Computed values

At the BEEF-vdW level, a neutral Pd-site vacancy (V_Pd) (site 2 of 4) in Nb2Pd9Zn (space group #123) (24-atom cell, from the pure elements) (remark: doubtful: it includes the strain energy of another functional's geometry) shows a formation energy E_f of 1.93 eV.
At the PET-OMAD-S (machine-learned potential) level, a neutral Ti vacancy in TiTa3 (space group P4/mmm) (32-atom cell, Ti-rich) shows a formation energy E_f of 2.66 eV.